substitution of C₂F₃O₂⁻ for H₂O in aqueous [Ga(H₂O)₆]³⁺ to form [Ga(C₂F₃O₂)(H₂O)₅]²⁺, ligand, in any protonation state: trifluoroacetate / ωB97M-V/SMD//B3LYP-D4 with 12 explicit outer waters plus a DLPNO-CCSD(T) correction found without them (remark: the same calculation in ωB97M-V/SMD missed its lab check; the method's mean absolute error on like measurements is 2.3 log units) / binding constant expressed as log10 K at 25 °C 3.5
the aqueous equilibrium [In(H2O)6]³⁺ + NCS⁻ ⇌ [In(NCS)(H2O)5]²⁺ + H2O, ligand, in any protonation state: thiocyanate / ωB97M-V/SMD//B3LYP-D4 with 12 explicit outer waters plus a DLPNO-CCSD(T) correction found without them (remark: the same calculation in ωB97M-V/SMD missed its lab check; the method's mean absolute error on like measurements is 2.3 log units) / binding constant expressed as log10 K at 25 °C 3.5
reaction [Zn(H₂O)₆]²⁺ + C₂H₃O₂⁻ ⇌ [Zn(C₂H₃O₂)(H₂O)₅]⁺ + H₂O in aqueous solution, ligand, in any protonation state: acetate / ωB97M-V/SMD//B3LYP-D4 with no outer waters (remark: this method missed its lab check; the method's mean absolute error on like measurements is 8.1 log units) / binding constant expressed as log10 K at 25 °C 7.0 / ΔG°_rxn(25 °C) -40.1 kJ mol⁻¹
displacement of 2 H₂O from aqueous [Ru(H₂O)₆]³⁺ by one C₂O₄²⁻ ion to form [Ru(C₂O₄)(H₂O)₄]⁺, ligand, in any protonation state: oxalate / LC-ωPBE-D3(BJ)/SMD//B3LYP-D4 with no outer waters (remark: the same calculation in ωB97M-V/SMD missed its lab check; the method's mean absolute error on like measurements is 8.8 log units) / binding constant expressed as log10 K at 25 °C 26.4